Simulation summary

[r2SCAN on r2SCAN+rVV10 geometries] O-covered Ir(111) (0.25 ML, fcc sites, 2×2), surface Ir atom (bonded to H and 9 Ir, and to Si of the adsorbate; 1.1 Å below the adsorbate-free surface's top heavy atom; one of 2 alike) beside reacted SiH3 (split into Si (on Ir and O), OH (with O from the slab, with no bond to the surface) and 2 × H (on Ir)), surface coverage 0.98 nm⁻² (remark: other products may be lower): ground-state Bader charge of Ir = -0.40 e, Bader charge of Ir with the core hole (hole charge included) = -0.52 e, peak-to-peak variation of the initial-state iridium 4f7/2 shift among like atoms = 0.19 eV